Formula, Symmetry, Theory, Result
Ca4LaPd5, P4/mmm, DFT-r2SCAN, unscreened plasma energy of free electrons 4.29 eV; least unscreened plasma energy over polarisations 4.12 eV; lowest plasmon 9.75 eV; plasmonic quality −ε1/ε2 at 633 nm 0.87; sunlight absorbed by an opaque piece 36 %; daylight through a 10 nm film 42 %
tetragonal HfNi5As (hafnium nickel arsenide), P4/mmm, DFT-r2SCAN, states at the Fermi level per eV per atom of its element (Hf 5d) 0.31; states at the Fermi level per eV per atom of its element (Ni 3d) 0.49; states at the Fermi level per eV per atom of its element (As 4s) 0.12; states at the Fermi level per eV per atom of its element (As 4p) 0.43